rhombohedral AgLiNb2O6 (R3, rhombohedral) was studied in BLYP, where its calculated lowest direct bandgap equals 2.345 eV.